compound; symmetry; case; theory; remark; result
2L WSe2 (3R, AbA/BcB); -; under a vertical pressure of 0.5 GPa, sites lettered from the bottom, anions in capitals; rev-vdW-DF2 with spin-orbit coupling; not checked against measurements; calculated E_gap 1.07 eV
polar orthorhombic Hf0.5Zr0.5O2 (No. 29) with 3.12% of the anions replaced by N and 1.56% of the O sites vacant to balance charge; -; stress-free, one quasi-random Hf16Zr16O61N2 cell, uniform polarization reversal with oxygen crossing the cation planes, through Pbcm; HSE06 on r2SCAN+rVV10 geometries; -; calculated E_gap (at the transition state) 4.12 eV
TiO2:Al (rutile, 2 Al_Ti + 1 V_O in 16 f.u.); -; lowest arrangement found, (101) film clamped to the lattice of MoO2, space group P1; HSE06 on r2SCAN+rVV10 geometries; "not checked against measurements; the rutile cell can't hold a distortion that may lower it; for one orientation of the dopants"; calculated E_gap 3.72 eV
polar orthorhombic (Pca21) ZrO2 with Y on 3.12% of the cation sites, Sc on 3.12% of the cation sites and compensating vacancies on 1.56% of the O sites; -; stress-free, one quasi-random Zr30YScO63 cell; DFT-HSE06; not checked against measurements; calculated E_gap (counting any defect levels) 5.02 eV
O-deficient, Ga-doped monoclinic ZrO2 (P21/c), 6.25% of cation sites holding Ga and 1.56% of O sites empty for charge neutrality; -; clamped to the polar phase's (001) plane at 0% biaxial strain, in its own lowest orientation, one quasi-random Zr30Ga2O63 cell; HSE06 on r2SCAN+rVV10 geometries; not checked against measurements; calculated E_gap (counting any defect levels) 5.22 eV
CdHfO3; R3c; -; HSE06 on r2SCAN+rVV10 geometries; -; calculated E_gap 4.09 eV
wurtzite Al0.67Sc0.33N with Zn on 12.5% of the cation sites and compensating vacancies on 4.17% of the N sites; -; stress-free, one quasi-random Al26Sc16Zn6N46 cell; DFT-r2SCAN; the same calculation in HSE06 missed its lab check; calculated E_gap (counting any defect levels) 1.39 eV
polar orthorhombic ZrO2 doped with 6.25% Al (cation-site basis) with both compensating (1.56%) and uncompensated (1.56%) vacancies on the O sites; -; stress-free, one quasi-random Zr30Al2O62 cell, lowest unconstrained path found for polarization reversal in 32 formula units; HSE06 on r2SCAN+rVV10 geometries; the saddle is unconfirmed; calculated E_gap (at the transition state) 2.36 eV
Ce-doped polar orthorhombic Hf0.5Zr0.5O2 (Pca2₁) with Ce on 9.38% of cation sites; -; stress-free, one quasi-random Zr15Hf14Ce3O64 cell; DFT (LDA); not checked against measurements; calculated E_gap (counting any defect levels) 2.12 eV
wurtzite GaN with Zn on 16.7% of the cation sites and Ta on 8.33% of the cation sites; -; stress-free, one quasi-random Ga36Zn8Ta4N48 cell, lowest unconstrained path found for polarization reversal in 48 formula units; HSE06 on r2SCAN+rVV10 geometries; -; calculated E_gap (at the transition state) 2.62 eV
polar orthorhombic (Pca21) ZrO2 with Y on 6.25% of the cation sites, Si on 3.12% of the cation sites and compensating vacancies on 1.56% of the O sites; -; stress-free, one quasi-random Zr29Y2SiO63 cell; HSE06 on r2SCAN+rVV10 geometries; not checked against measurements; calculated E_gap (counting any defect levels) 5.21 eV
wurtzite Zn0.67Mg0.33O with Se on 2.08% of the anion sites; -; stress-free, one quasi-random Zn32Mg16O47Se cell; DFT (LDA); the same calculation in HSE06 missed its lab check; calculated E_gap (counting any defect levels) 1.39 eV
Hf0.5Zr0.5O2:Co (Pca2₁, 3.12% cation-site substitution, 1.56% of O sites vacant for charge balance); -; stress-free, one quasi-random Zr16Hf15CoO63 cell, lowest unconstrained path found for polarization reversal in 32 formula units; HSE06 on r2SCAN+rVV10 geometries; -; calculated E_gap (at the transition state) 4.65 eV
Ce-doped polar orthorhombic HfO2 (Pca2₁) with Ce on 6.25% of cation sites; -; (111) film at -3% biaxial strain, one quasi-random Hf30Ce2O64 cell; HSE06 on r2SCAN+rVV10 geometries; not checked against measurements; calculated E_gap (counting any defect levels) 4.16 eV
Hf0.5Zr0.5O2:Mg (Pca2₁, 3.12% cation-site substitution, 1.56% of O sites vacant for charge balance); -; stress-free, one quasi-random Zr16Hf15MgO63 cell; HSE06 on r2SCAN+rVV10 geometries; not checked against measurements; calculated E_gap (counting any defect levels) 5.25 eV
yttrium–germanium co-doped tetragonal Hf0.5Zr0.5O2 (P42/nmc), on 12.5% and 6.25% of cation sites respectively, with 3.12% of O sites vacant as compensation; -; stress-free, one quasi-random Hf13Zr13Y4Ge2O62 cell; HSE06 on r2SCAN+rVV10 geometries; not checked against measurements; calculated E_gap (counting any defect levels) 5.52 eV